Calculated properties

r²SCAN run on YMgAl4 (F-43m) finished: electronic mean free path ℓ at 300 K = 4.148 nm
PBEsol run on BaCaZnCd (F-43m), lattice fixed to that of BaCaZnIn finished: electronic mean free path ℓ at 300 K = 3.979 nm
r²SCAN run on BaAuGe (P-6m2) finished: electronic mean free path ℓ at 300 K = 2.724 nm
r²SCAN run on TaVB4 (P6/mmm), 1/1 SL finished: electronic mean free path ℓ at 300 K = 7.099 nm
r²SCAN run on NbAl7 (P2/m) finished: electronic mean free path ℓ at 300 K = 8.028 nm
r²SCAN run on YNi (Pm-3m) finished: electronic mean free path ℓ at 300 K = 8.705 nm
r²SCAN run on LiPdGa2 (Fm-3m) finished: electronic mean free path ℓ at 300 K = 11.17 nm
r²SCAN run on EuGe2-type barium silicide, -2.25% isotropic strain within the (11-20) plane finished: electronic mean free path ℓ at 300 K = 8.676 nm
PBEsol run on SrPtSb (P6_3/mmc) finished: electronic mean free path ℓ at 300 K = 2.893 nm
PBEsol run on GeSi2C2Sn (P3m1), +5.4% shear strain between [1-100] and [11-20] finished: electronic mean free path ℓ at 300 K = 9.262 nm
PBEsol run on C15 Laves phase BaPd2 (remark: doubtful) finished: electronic mean free path ℓ at 300 K = 23.61 nm
r²SCAN run on SrZn2Y (Fm-3m) finished: electronic mean free path ℓ at 300 K = 4.162 nm